Calculations on a Cd atom (in CH3Cd; bonded to C, and to 3 Cu of the surface) of reacted CdMe2 (split into CH3Cd (on Cu) and CH3 (on Cu)) on pristine copper (111) substrate (1.14 nm⁻² coverage) with r2SCAN on r2SCAN+rVV10 geometries (remark: other products may be lower) yield a ground-state Bader charge of Cd of 0.49 e, a Bader charge on core-ionised Cd, counting the hole's positive charge of 0.76 e and an extra electrons in the adsorbate's Bader volumes with the core hole relative to the ground state (overestimate of charge transfer) of 0.78.
Calculations on cadmium diffusing interstitially in tetragonal tungsten nitride W2N in I41/amd with DFT-r2SCAN yield a q_Bader(Cd) at the transition state of 0.08 e, a local magnetic moment on Cd in the transition state of 0 Bohr magnetons, a transition-state relaxation volume of 29.3 Å3, a shortest Cd-W interatomic distance at the saddle point of 2.37 Å and a shortest Cd-N interatomic distance at the saddle point of 2.38 Å.
Calculations on cadmium substituting for tantalum (Cd_{Ta}) in hexagonal tantalum silicide TaSi2 in P6222 with DFT-r2SCAN yield a q_Bader(Cd) of 0.32 e, a local magnetic moment on Cd of 0 Bohr magnetons, a relaxation volume of 6.7 Å3, a shortest Cd-Si interatomic distance of 2.67 Å and a shortest Cd-Ta interatomic distance of 3.24 Å.
With DFT-r2SCAN, we obtain for a cadmium interstitial (Cd_{i}) in orthorhombic molybdenum carbide Mo2C in Pbcn a q_Bader(Cd) of -0.03 e, a local magnetic moment on Cd of 0 Bohr magnetons, a relaxation volume of 20.5 Å3, a shortest Cd-C interatomic distance of 2.41 Å and a shortest Cd-Mo interatomic distance of 2.47 Å.
Calculations on cadmium diffusion via vacancies in cubic zirconium nitride ZrN in Fm-3m (on the N sublattice, in a pair with one N vacancy) with DFT-r2SCAN yield a q_Bader(Cd) at the transition state of -1.45 e, a local magnetic moment on Cd in the transition state of 0 Bohr magnetons, a transition-state relaxation volume of 27.7 Å3, a shortest Cd-Zr interatomic distance at the saddle point of 2.50 Å and a shortest Cd-N interatomic distance at the saddle point of 3.19 Å.
Calculations on cadmium diffusing interstitially in hexagonal tantalum nitride Ta5N6 in P63/mcm with DFT-r2SCAN yield a q_Bader(Cd) at the transition state of 1.03 e, a local magnetic moment on Cd in the transition state of 0 Bohr magnetons, a transition-state relaxation volume of 20.5 Å3 and a shortest Cd-N interatomic distance at the saddle point of 2.04 Å.
Calculations on a vacancy of Te next to interstitial H in zinc-blende CdTe in F-43m (charge +1, atom: Cd with 3 Te at 2.76 Å, 3.5 Å from the defect) with DFT-r2SCAN yield a ground-state Bader charge of Cd of 0.57 e and a Δq_Bader(Cd) relative to the pristine bulk of -0.03 e.
With r2SCAN+rVV10, we obtain for one Cd atom on free-standing monolayer 1H-MoSe2 with a vacancy of one Mo and all its six Se neighbours (where it lands) a QTAIM charge of Cd of 0.03 e, a Hirshfeld-partitioned spin magnetization on Cd of 0.03 Bohr magnetons, a total spin magnetic moment of 2 Bohr magnetons and a nearest-neighbor Cd–Mo distance of 3.08 Å.